Simulation summary

When gaseous SnF(NH2)2 (name: diamidofluorotin) is calculated with binary-encounter-Bethe (BEB) theory on G0W0 levels//ωB97X-D3(BJ) (remark: not checked against measurements), the σ_ion (total, electron impact, 70 eV) is 10.6 Å², the σ_ion (total, electron impact, 100 eV) is 10.4 Å², the σ_ion (total, electron impact, 200 eV) is 8.45 Å², the σ_ion (total, electron impact, 500 eV) is 5.06 Å² and the σ_ion (total, electron impact, 1000 eV) is 3.09 Å².

We ran binary-encounter-Bethe (BEB) theory on G0W0 levels//ωB97X-D3(BJ) on gaseous Pt(CO) (name: carbonylplatinum) (remark: not checked against measurements) and found that its σ_ion (total, electron impact, 70 eV) is 10.7 Å², its σ_ion (total, electron impact, 100 eV) is 10.5 Å², its σ_ion (total, electron impact, 200 eV) is 8.56 Å², its σ_ion (total, electron impact, 500 eV) is 5.18 Å² and its σ_ion (total, electron impact, 1000 eV) is 3.18 Å².

When gaseous Me2CO (name: acetone) is calculated with binary-encounter-Bethe (BEB) theory on G0W0 levels//ωB97X-D3(BJ) (remark: not checked against measurements), the σ_ion (total, electron impact, 70 eV) is 9.31 Å², the σ_ion (total, electron impact, 100 eV) is 9.26 Å², the σ_ion (total, electron impact, 200 eV) is 7.55 Å², the σ_ion (total, electron impact, 500 eV) is 4.52 Å² and the σ_ion (total, electron impact, 1000 eV) is 2.76 Å².

We ran binary-encounter-Bethe (BEB) theory on G0W0 levels//ωB97X-D3(BJ) on gaseous WPhCl5 (name: pentachloro(phenyl)tungsten) (remark: not checked against measurements) and found that its σ_ion (total, electron impact, 70 eV) is 36.5 Å², its σ_ion (total, electron impact, 100 eV) is 35.0 Å², its σ_ion (total, electron impact, 200 eV) is 27.2 Å², its σ_ion (total, electron impact, 500 eV) is 15.6 Å² and its σ_ion (total, electron impact, 1000 eV) is 9.40 Å².

When gaseous Sc(SiH3)3 (name: tris(silyl)scandium) is calculated with binary-encounter-Bethe (BEB) theory on G0W0 levels//ωB97X-D3(BJ) (remark: not checked against measurements), the σ_ion (total, electron impact, 70 eV) is 19.1 Å², the σ_ion (total, electron impact, 100 eV) is 17.6 Å², the σ_ion (total, electron impact, 200 eV) is 12.9 Å², the σ_ion (total, electron impact, 500 eV) is 7.12 Å² and the σ_ion (total, electron impact, 1000 eV) is 4.21 Å².

We ran binary-encounter-Bethe (BEB) theory on G0W0 levels//ωB97X-D3(BJ) on gaseous SbHF (name: fluorohydridoantimony) (remark: not checked against measurements) and found that its σ_ion (total, electron impact, 70 eV) is 5.94 Å², its σ_ion (total, electron impact, 100 eV) is 5.73 Å², its σ_ion (total, electron impact, 200 eV) is 4.54 Å², its σ_ion (total, electron impact, 500 eV) is 2.68 Å² and its σ_ion (total, electron impact, 1000 eV) is 1.63 Å².

When gaseous BHI2 (name: diiodoborane) is calculated with binary-encounter-Bethe (BEB) theory on G0W0 levels//ωB97X-D3(BJ) (remark: not checked against measurements), the σ_ion (total, electron impact, 70 eV) is 13.0 Å², the σ_ion (total, electron impact, 100 eV) is 11.9 Å², the σ_ion (total, electron impact, 200 eV) is 8.58 Å², the σ_ion (total, electron impact, 500 eV) is 4.69 Å² and the σ_ion (total, electron impact, 1000 eV) is 2.76 Å².

We ran binary-encounter-Bethe (BEB) theory on Hartree-Fock orbitals with an ωB97M-V threshold on gaseous As(NHMe)3 (name: tris(methylamino)arsine) (remark: not checked against measurements) and found that its σ_ion (total, electron impact, 70 eV) is 19.0 Å², its σ_ion (total, electron impact, 100 eV) is 18.5 Å², its σ_ion (total, electron impact, 200 eV) is 14.7 Å², its σ_ion (total, electron impact, 500 eV) is 8.61 Å² and its σ_ion (total, electron impact, 1000 eV) is 5.21 Å².

When gaseous Nb(O)HEt2 (name: diethylhydridooxoniobium) is calculated with binary-encounter-Bethe (BEB) theory on Hartree-Fock orbitals with an ωB97M-V threshold (remark: not checked against measurements), the σ_ion (total, electron impact, 70 eV) is 17.0 Å², the σ_ion (total, electron impact, 100 eV) is 16.6 Å², the σ_ion (total, electron impact, 200 eV) is 13.3 Å², the σ_ion (total, electron impact, 500 eV) is 7.89 Å² and the σ_ion (total, electron impact, 1000 eV) is 4.80 Å².

When gaseous SiHF (name: fluorosilylene) is calculated with binary-encounter-Bethe (BEB) theory on G0W0 levels//ωB97X-D3(BJ) (remark: not checked against measurements), the σ_ion (total, electron impact, 70 eV) is 4.79 Å², the σ_ion (total, electron impact, 100 eV) is 4.67 Å², the σ_ion (total, electron impact, 200 eV) is 3.77 Å², the σ_ion (total, electron impact, 500 eV) is 2.26 Å² and the σ_ion (total, electron impact, 1000 eV) is 1.38 Å².

When gaseous SeBr3 (name: selenium tribromide) is calculated with binary-encounter-Bethe (BEB) theory on G0W0 levels//ωB97X-D3(BJ) (remark: not checked against measurements), the σ_ion (total, electron impact, 70 eV) is 17.4 Å², the σ_ion (total, electron impact, 100 eV) is 16.1 Å², the σ_ion (total, electron impact, 200 eV) is 11.8 Å², the σ_ion (total, electron impact, 500 eV) is 6.55 Å² and the σ_ion (total, electron impact, 1000 eV) is 3.87 Å².